Q: What does DFT-r2SCAN give for cubic AlFeMnW (F-43m) (-1% biaxial strain in the (001) plane)?
A: The density of electronic states g(E) within roughly 0.2 eV on either side of the Fermi level is 0.144 states/eV per atom, the strain energy Es is 4.138 meV atom⁻¹ and the average in-plane normal stress (+ tensile, − compressive) is -5.441 GPa.

Task: estimate the DFT-PBEsol result for tetragonal Al₂Mn₃Zr (P4/mmm) (remark: doubtful: it relaxed to a cell whose proportions differ from the given one's by over 8%).
Answer: lowest q = 0 optical phonon frequency ν_opt (minus sign if imaginary) 133.1 cm⁻¹

Q: What does vdW-DF-cx give for tetragonal AuCu₅Pt₂ (I4/mmm)?
A: The density of electronic states g(E) within roughly 0.2 eV on either side of the Fermi level is 0.353 states/eV per atom.

Task: estimate the DFT-r2SCAN result for alpha-oxygen (O) (at 1.5 GPa).
Answer: calculated electronic band gap 2.06 eV